| Formula | Symmetry | System | Theory | Remark | Computed electronic band gap [eV] | measured |
|---|---|---|---|---|---|---|
| SbAsS3 | No. 4 | - | HSE | - | 2.29 | SbAsS3 (amorphous): optical gap = 1.87 eV (film, 298 K, indirect allowed Tauc fit, after 532 nm laser illumination, optical transmission) |
| Nd2PdPtO5 | No. 10 | - | an optimally tuned hybrid | 4f levels left out | 2.77 | - |
| trimagnesium diphosphide (Mg3P2) | No. 164 | - | r2SCANh | - | 2.08 | Mg3P2 (Ia-3): band gap = 1.6 eV (approximate value) |
| WTe | P63/m | - | HSE | - | 0.00 | - |
| orthorhombic sodium borofluoride | - | - | HSE | - | 10.37 | - |
| K2AgVSe4 | Fddd | - | HSE | - | 1.45 | - |
| MgNi3Ge2 | No. 191 | - | r²SCAN | - | 0.00 | - |
| BaW6Br3Cl11 | No. 1 | - | HSE | - | 4.17 | - |
| dimolybdenum trioxide (Mo2O3) | No. 167 | - | HSE | - | 0.39 | - |
| TiMo2C3 | No. 166 | - | r²SCAN | - | 0.00 | - |
| Hf3TiO8 | No. 121 | - | HSE | - | 5.16 | - |
| NaLiTe | No. 129 | - | HSE | - | 3.13 | - |
| As2Te | No. 164 | - | rev-vdW-DF2 | - | 0.00 | - |
| Ge4Re3Te3 | No. 229 | - | HSE | - | 1.07 | - |
| Be2Al3BS8 | No. 5 | - | HSE | - | 3.52 | - |
| SrAlSiN3 | No. 9 | - | HSE | - | 4.60 | - |
| TaSi2P4 | No. 160 | - | optB86b-vdW | - | 0.00 | - |
| K2B2S5 | Aea2 | - | HSE | - | 3.77 | - |
| Zn13Sb8As2 | C2 | - | r²SCAN | - | 0.27 | - |
| TiO2 | Pmmn | - | B3LYP | - | 4.90 | TiO2 (phase not stated): band gap = 3.03 eV (0 K, direct) |
| Zr3Pd3Sb4 | I-43d | - | HSE | - | 0.83 | - |
| AuSi2P3 | No. 36 | start: r²SCAN | GW (G0W0 from r2SCAN) | - | 1.44 | - |
| Sr2Mg4InGa2AlN8 | No. 10 | - | HSE | - | 2.74 | - |
| BaCu2GeTe4 | Ama2 | - | HSE | - | 0.47 | - |